tetragonal GeO2(100) surface, t_film = 4.4 Å by PBEsol -> E_surf 1.06 J m⁻²
δ′-NbN(10-10) surface (No. 194), t_film = 7.7 Å by PBEsol -> E_surf 2.52 J m⁻²
orthorhombic RuB2(100) surface, t_film = 4.3 Å by PET-MAD-S 1.6 (machine-learned potential) -> E_surf 2.93 J m⁻²
hexagonal delafossite ScCuO2(11-20) surface, t_film = 6.5 Å by r²SCAN+D3(BJ) -> E_surf 1.36 J m⁻²
HfNb3Ti2C6(100) surface (No. 12), t_film = 19.9 Å by LDA (remark: doubtful: it includes the strain energy of another functional's geometry) -> E_surf 1.97 J m⁻²
ordered Nb0.5Ta0.5Mo(110) surface (No. 225), t_film = 6.8 Å by PBEsol -> E_surf 3.01 J m⁻²
β-Sn3N4(0001) surface, t_film = 3.5 Å by LDA (remark: doubtful: it includes the strain energy of another functional's geometry) -> E_surf 0.96 J m⁻²
Fe5Ni(100) surface (No. 65), t_film = 6.0 Å by PBE -> E_surf 2.27 J m⁻²
MgCd2ZnS4 (P3m1), (11-20) surface, 4.0 Å film by PBEsol -> E_surf 0.38 J m⁻²
ordered Mg0.5Zn0.5O(110) surface (No. 123), t_film = 8.5 Å by PBE (remark: doubtful: it includes the strain energy of another functional's geometry) -> E_surf 0.64 J m⁻²
RuCo(001) surface (No. 10), t_film = 12.7 Å by PW91 (remark: doubtful: it includes the strain energy of another functional's geometry) -> E_surf 2.44 J m⁻²
ordered Cd0.5Zn0.5Te(11-20) surface (No. 156), t_film = 6.6 Å by LDA -> E_surf 0.33 J m⁻²
B2 RbBr(110) surface, t_film = 8.6 Å by PBE+D4 (remark: doubtful: it includes the strain energy of another functional's geometry) -> E_surf 0.20 J m⁻²
L11 NiCu (R-3m), (10-10) surface, 5.0 Å film by PET-OMat-S (machine-learned potential) -> E_surf 2.07 J m⁻²
CaZnF4(010) surface (No. 65), t_film = 7.1 Å by PET-MAD-S 1.6 (machine-learned potential) -> E_surf 0.53 J m⁻²
KCuMnS2 (I-4m2), (100) surface, 7.8 Å film by PBEsol -> E_surf 0.52 J m⁻²
C49 TiSi2(001) surface, t_film = 3.6 Å by PBE -> E_surf 1.77 J m⁻²
HgPb2Sn (Cm), (010) surface, 3.4 Å film by PBEsol -> E_surf 0.46 J m⁻²
ordered AlP0.75As0.25(010) surface (No. 8), t_film = 9.8 Å by PBEsol -> E_surf 0.94 J m⁻²
In2O3(0001) surface (No. 152), t_film = 7.4 Å by AM05 -> E_surf 1.30 J m⁻²
Sc2AlN3(001) surface (No. 71), t_film = 18.5 Å by LDA (remark: doubtful: it includes the strain energy of another functional's geometry) -> E_surf 2.97 J m⁻²
marcasite FeTe2 (Pnnm), (010) surface, 12.3 Å film by RPBE (remark: doubtful: it includes the strain energy of another functional's geometry) -> E_surf 0.82 J m⁻²
PtPdSe2S2 (P21/c), (001) surface, 5.6 Å film by PBE (remark: doubtful: it includes the strain energy of another functional's geometry) -> E_surf 0.15 J m⁻²
PtTe2 (P-3m1), (11-20) surface, 6.1 Å film by PBE -> E_surf 0.65 J m⁻²